Simulation summary

We ran DFT (LDA) on V₂Ru₂Ga(110) surface [Cmcm] (5.9 Å film) and found that its work function φ is 3.80 eV.
We ran SG4 on Zr₃FeN(110) surface [Cmcm] (12.5 Å film) and found that its work function φ is 2.91 eV.
When TiTa₂Mo(010) surface [Immm] (4.6 Å film) is calculated with DFT-r2SCAN, the work function φ is 4.60 eV.
When Tl₂CdGeS₄(001) surface [I-42m] (16.2 Å film) is calculated with MGGAC (remark: doubtful), the work function φ is 5.68 eV.
When a film with its surfaces parallel to the (100) planes of MoAl (about 8 Å thick, with Si for the outermost Al) is calculated with v2-sregTM, the work function φ is 4.22 eV.
We ran r²SCAN+SOC on La₃RhAl₃Sn₂(10-10) surface [P-62m] (12.9 Å film) and found that its work function φ is 2.98 eV.
When Ti₈AlSb₂(110) surface [C2/m] (11.8 Å film) is calculated with MS-PBEl, the work function φ is 3.55 eV.
We ran SG4 on the (010) surface of YWO4 [C2/c] (10.9 Å film) and found that its work function φ is 3.39 eV.
We ran DFT-HSE06 on La₄Zn₃Ga(11-20) surface [R-3m] (7.8 Å film) (remark: doubtful: the cell's symmetry or starting geometry may have kept it from a lower structure) and found that its work function φ is 3.10 eV.
We ran DFT-r2SCAN on the (0001) surface of Ca3Sn [P63/m] (11.0 Å film) and found that its work function φ is 3.06 eV.
We ran DFT-r2SCAN on Sc₆Te₃SeS₂(010) surface [C2/m] (5.8 Å film) and found that its work function φ is 3.06 eV.
We ran DFT-r2SCAN on dinickel silicide(111) surface [Fm-3m] (9.1 Å film) and found that its work function φ is 4.64 eV. In the lab, Ni2Si (Pnma) shows a work function of 4.9 eV.